1. SiCl$_3$N(CH$_3$)$_2$ on Si-terminated HfSi(210) (b < c < a setting): rev-vdW-DF2 change in zero-point energy upon adsorption 0.03 eV, net Bader charge of the adsorbate -0.14 e, adsorption-induced work function shift Δφ for a surface area of 1.07 nm² per adsorbate -0.57 eV, highest adsorbate normal-mode frequency (harmonic approximation) 3033 cm^-1
2. pristine W(110), Si atom (bonded to 2 Cl, and to 4 W of the surface) of intact adsorbed SiH2Cl2, adsorbed at an areal density of 0.88/nm²: r²SCAN on r²SCAN+rVV10 geometries (remark: at best metastable, as a reacted form is lower) Bader charge on Si in the ground state 1.66 e, Bader charge of Si with the core hole (hole charge included) 0.67 e, Bader electrons gained by the adsorbate upon core-hole creation (overestimates the charge transfer) 1.56
3. Hf(NH2)CpCl2 adsorbed on Hf/N-terminated HfN(100): rev-vdW-DF2 net Bader charge of the adsorbate -0.86 e, adsorption-induced work function shift Δφ for a surface area of 1.03 nm² per adsorbate 0.19 eV, highest adsorbate normal-mode frequency (harmonic approximation) 3456 cm^-1
4. InAl3P4 (P-43m), C on P's site, an ordered alloy: r²SCAN with HSE06 band edges + a hydrogenic model with r²SCAN's band mass (remark: the host's gap may be too narrow; this method missed its lab check) ε(0/−) − E$_v$ 0.14 eV, E$_c$ − ε(0/−) 2.26 eV